RbTlHfF6 (space group P312) was studied in PBEsol, where its bulk modulus equals 16 GPa.
ordered W1.5Mo0.5Ru (space group Cmmm) was studied in HSE06, where its calculated band gap equals 0.00 eV.